Formula, Case, Functional, Remark, Result
reaction Mo(CH2CHCH2)Cp(CO)* → Mo(CH2CHCH2)(Cp)* + CO* on Mo(110), -, RPBE//rev-vdW-DF2, this method puts whole depositions too far uphill, "energy change of the surface reaction, each species adsorbed on its own 0.22 eV"
Σ33 (554)[1-10] symmetric tilt grain boundary in fcc Al, -, r²SCAN, this method missed its lab check, grain boundary energy per unit area 0.452 J/m2; V_xs/A 0.34 Å
gaseous CN, name: cyano radical, ωB97M-V without VV10//ωB97X-D3(BJ), -, permanent dipole moment (PDM) 1.55 D
SiI* decomposition to I* and Si* over the silicon-terminated (111) facet of C54 TiSi2, -, r²SCAN+rVV10//rev-vdW-DF2, the same calculation in rev-vdW-DF2 missed its lab check; the saddle is mainly another motion than the bond's breaking, transition-state energy relative to the adsorbed reactant 0.37 eV
gaseous BH2(CF3), name: (trifluoromethyl)borane, ωB97X-D3(BJ), -, center–ligand internuclear distance R(B–H) 1.188 Å; distance between B and C 1.604 Å; C–B–H angle 118 deg; ∠H–B–H 123 deg
amorphous In-Ga-Zn oxide (In:Ga:Zn = 3:2:1), "O atom (bonded to 2 In and 1 Ga; 3.01 Å from the defect) at interstitial H (charge +1; as a hydroxyl; nearest metals Ga at 2.4 Å, Ga at 2.7 Å, In at 2.8 Å, Ga at 3.1 Å and Ga at 3.4 Å)", r²SCAN, such values missed their lab check; a learned potential made the glass, ¹⁷O QCC (C_Q) 5.22 MHz; asymmetry η_Q of the quadrupole coupling tensor 0.76
interstitial H in amorphous InGaZnO4 of low density (4.75 g/cm³), 168-atom sample no. 4, HSE06, a learned potential made the glass; not checked against measurements; the RPA puts such levels lower in energy, "charge transition level ε(+1/-1) below the CBM using the lowest-energy site of each charge state (-1 state restricted to the hydride) -0.43 eV; +1/-1 transition level depth below the conduction band edge, from the global-minimum site of each charge state -0.21 eV"
Σ19 (532)[-111] symmetric tilt grain boundary in bcc W, -, PBEsol + Landauer transport, the same calculation in r2SCAN missed its lab check, resistance–area product (RA) 1.11 fΩ m²; mean probability of electron backscattering at the interface 50.5 %; ballistic Landauer conductance per unit area 0.4551 ×10¹⁵ S/m²
"thermal ALD of NiSi2 on Si-terminated NiSi2(111) from Ni(CH2CHCH2)Cp, then SiH3CH3", "doses: 10 Pa for 2 s then 100 Pa for 10 s, with 5 s purges", a mean-field microkinetic model on RPBE//rev-vdW-DF2 (worse than guessing on published processes), "this model missed its lab check; growth from the precursor alone may be false; the model has no sink for the precursor's carbon, so any that stays limits growth; saturation is unsure, as dense layers rebuild the surface; no growth of NiSi2, with solid C favoured; that may be false, as this functional puts deposition too far uphill; not yet steady", net Ni GPC at 200 °C 0.0065 atoms/nm²; net Si GPC at 200 °C 0.00 atoms/nm²; net Ni GPC at 300 °C 0.00 atoms/nm²; net Si GPC at 300 °C 0.00 atoms/nm²; net Ni GPC at 400 °C 0.00 atoms/nm²; net Si GPC at 400 °C 0.00 atoms/nm²
"substrate-free Hf0.5Zr0.5O2 film 6 cation layers thick, cut parallel to the (100) plane of the antipolar Pbca crystal", "orientation given for a 10.0 Å × 5.2 Å × 5.1 Å cell, alternating hafnium and zirconium planes, biaxial strain ε = +3%, bare surfaces", r²SCAN+rVV10, not checked against measurements; the k-mesh can miss a band edge, E_vac − E_CBM(bulk) averaged over both faces 3.65 eV
anosovite-type tantalum(V) nitride, "Ni dopant on a Ta site, 8f Wyckoff site, 6 N neighbours, mean distance 2.09 Å", DD-RSH-CAM, this method missed its lab check on levels, "ZPL position for electron capture by a center of charge -2 1.42 eV; relaxation energy E_rel (electron capture, initial charge -2) 0.72 eV; average phonon energy for electron capture in charge state -2 57 meV; lower bound on the Huang–Rhys factor S for electron capture in charge state -2 12.5; classical CC-diagram barrier to nonradiative electron trapping by a defect of charge -2 0.17 eV; emission peak energy for radiative electron capture in charge state -2 0.70 eV"
4H-silicon carbide, "Mg dopant on a C site, polytype 4H, Mg relaxed away from the quasi-cubic C position, resembling a vacancy–interstitial pair, 1×10²⁰ neutral defects per cm³, mean over directions", HSE06 (partly with r²SCAN force constants) + T-matrix and Boltzmann transport, "the same calculation in r2SCAN missed its lab check; from a small supercell, whose images affect the defect strongly", relative decrease in lattice thermal conductivity κ_L at 300 K 64 %; defect-induced thermal resistivity at 300 K 3.8 m K/kW